Computed values

tetragonal CaPPt3 (100) (space group I4mm), 4.0 Å film / r2SCAN+SOC / average DOS within approximately ±0.2 eV of the Fermi level: 0.462 states/eV per atom
hexagonal Co6Ge6Sc (10-11) (space group P6/mmm), 11.3 Å film / r²SCAN / average DOS within approximately ±0.2 eV of the Fermi level: 0.614 states/eV per atom
tetragonal Fe2MnNi3 (100) (space group P4/nmm), 3.5 Å film / LDA / average DOS within approximately ±0.2 eV of the Fermi level: 1.072 states/eV per atom / highest spin moment of any atom: 3.937 Bohr magnetons
ZrMoN (space group P4/nmm), (101) surface, 11.8 Å film / r²SCAN / average DOS within approximately ±0.2 eV of the Fermi level: 0.566 states/eV per atom
orthorhombic MoNi5Pt6 (001) (space group Immm), 11.4 Å film / r²SCAN / average DOS within approximately ±0.2 eV of the Fermi level: 0.845 states/eV per atom / spin polarisation of the electronic states near the Fermi level: -44.42 % / highest spin moment of any atom: 0.863 Bohr magnetons
hexagonal AgAlY (11-20) (space group P-6m2), 6.9 Å film / PBEsol (remark: doubtful: the cells may differ in a second way, such as a distortion that only some of them made, so their differences needn't come from the stated change) / average DOS within approximately ±0.2 eV of the Fermi level: 0.888 states/eV per atom
tetragonal Ni2Ti3W (101) (space group P4/mmm), 11.7 Å film / r2SCAN+rVV10 / average DOS within approximately ±0.2 eV of the Fermi level: 1.123 states/eV per atom
tetragonal AgCuHf2 (110) (space group P4mm), 11.7 Å film / GAM / average DOS within approximately ±0.2 eV of the Fermi level: 0.627 states/eV per atom
CuAl2-type dichromium boride (101), 11.4 Å film / r²SCAN / average DOS within approximately ±0.2 eV of the Fermi level: 0.832 states/eV per atom
orthorhombic Co4Ni (space group Immm) / r²SCAN / average DOS within approximately ±0.2 eV of the Fermi level: 0.860 states/eV per atom / spin polarisation of the electronic states near the Fermi level: -70.37 % / highest spin moment of any atom: 1.892 Bohr magnetons
D1a MoNi4 / BEEF-vdW / average DOS within approximately ±0.2 eV of the Fermi level: 1.030 states/eV per atom
monoclinic C3Nb2Y2 (001) (space group C2/m), 10.9 Å film / v2-sregTM / average DOS within approximately ±0.2 eV of the Fermi level: 0.482 states/eV per atom
hexagonal IrNpSn (space group P-62m) / LDA / average DOS within approximately ±0.2 eV of the Fermi level: 2.541 states/eV per atom / spin polarisation of the electronic states near the Fermi level: 86.65 % / highest spin moment of any atom: 3.205 Bohr magnetons
tetragonal AsCuGeZr (space group P4/nmm) / r2SCAN+SOC / average DOS within approximately ±0.2 eV of the Fermi level: 0.140 states/eV per atom
orthorhombic S3SeSnTi (110) (space group Imm2), 5.0 Å film / r2SCAN+SOC / average DOS within approximately ±0.2 eV of the Fermi level: 0.245 states/eV per atom
trigonal CoMo2Ni2Si4 (space group P-3m1) / HSE06 / average DOS within approximately ±0.2 eV of the Fermi level: 0.419 states/eV per atom